With hybrid DFT (HSE06), we obtain for the tetragonal CuPt4(100) surface [No. 87] (film thickness 9.1 Å) a calculated band gap of 0.00 eV. Calculations on the monoclinic CrCuBaTe3(010) surface [No. 11] (film thickness 4.2 Å) with HISS yield a calculated band gap of 0.39 eV.